First-principles data

| Compound | Space group | System | Theory | Remark | Surface energy [J/m²] |
|---|---|---|---|---|---|
| FeTa4Zn(101) slab | P4/mcc, #124 | 3.9 Å thick film | PBEsol | - | 2.70 |
| CN3Nb3Zr(11-20) slab | P3m1, #156 | 7.6 Å thick film | r2SCAN | - | 2.81 |
| C1b MnRhSb(110) slab | - | 6.4 Å thick film | WC | doubtful: it includes the strain energy of another functional's geometry | 1.44 |
| AlHf2Pt2Sb(110) slab | I-42d, #122 | 8.8 Å thick film | r2SCAN+D3(BJ) | - | 2.22 |
| α-N2SZr2(11-20) slab | - | 3.6 Å thick film | r2SCAN | - | 1.59 |
| La5P4Sb | C2/m | (100) surface, 6.2 Å film | PET-OMAD-S (machine-learned potential) | - | 1.14 |
| SbTi3(101) slab | I4/mcm, #140 | 11.6 Å thick film | PBEsol | - | 1.67 |
| HfNiGe | Pnma | (100) surface, 9.7 Å film | HSE06 | doubtful: it includes the strain energy of another functional's geometry | 2.48 |
| In3Mg2Y(100) slab | Cmmm, #65 | 6.8 Å thick film | r2SCAN | - | 0.86 |
| AlSnO3 | P-31m | (11-20) surface, 7.5 Å film | vdW-DF3-opt2 | doubtful: it includes the strain energy of another functional's geometry | 0.82 |
| Co2Ga4Zr3(010) slab | C2/m, #12 | 8.1 Å thick film | r2SCAN | - | 2.00 |
| BaCl2O6(010) slab | Fdd2, #43 | 10.0 Å thick film | r2SCAN | - | 0.24 |
| C2UW(001) slab | Pnma, #62 | 16.5 Å thick film | PBEsol+SOC | doubtful: it includes the strain energy of another functional's geometry | 3.38 |
| C4MoSiW2(11-20) slab | P3m1, #156 | 6.2 Å thick film | SevenNet-l3i5 (machine-learned potential) | doubtful: the cells may differ in a second way, such as a distortion that only some of them made, so their differences needn't come from the stated change | 1.62 |
| AuBa2Mg(11-20) slab | R3m, #160 | 4.7 Å thick film | HISS | doubtful: it includes the strain energy of another functional's geometry | 0.36 |
| AgY5(110) slab | P4/mmm, #123 | 10.0 Å thick film | SOGGA | doubtful: it includes the strain energy of another functional's geometry | 1.04 |
| AgIn2Te3I | Cm | (010) surface, 8.9 Å film | HSE06 | doubtful: it includes the strain energy of another functional's geometry | 0.29 |
| BaMgAsH | P4/nmm | (100) surface, 11.0 Å film | r2SCAN | - | 0.82 |
| Co6Ge6Ta(10-11) slab | P6/mmm, #191 | 7.5 Å thick film | PBEsol | - | 1.76 |
| K2NbO4Rb(100) slab | I-42m, #121 | 5.9 Å thick film | SevenNet-l3i5 (machine-learned potential) | - | 0.31 |
| rock-salt gadolinium monophosphide(001) slab | - | 11.3 Å thick film | PBEsol | - | 0.83 |
| caesium hydride (CsH) | P6_3/mmc, #194 | (10-10)-oriented surface, 18.6 Å thick film | r2SCAN | - | 0.19 |
| eta-trimanganese dinitride(101) slab | I4/mmm, #139 | 8.2 Å thick film | PET-OMat-S (machine-learned potential) | not the ground state | 1.53 |
| LuPb2(100) slab | I4/mmm, #139 | 7.7 Å thick film | r2SCAN | - | 0.82 |